Computed values

We ran r2SCAN on an In atom (bonded to 5 O; to 6 O without the defect; 2.52 Å from the defect) at an O vacancy (charge 0; the missing O was bonded to 4 In; nearest metals In at 2.0 Å, In at 2.1 Å, In at 2.5 Å, In at 2.5 Å and Ga at 3.5 Å) in underdense amorphous InGaZnO4 of density 5.53 g/cm³ (remark: such values missed their lab check, which had only other elements; a learned potential made the glass) and found that its QCC C_Q for In-115 is 240 MHz and its quadrupolar asymmetry parameter ηQ is 0.71.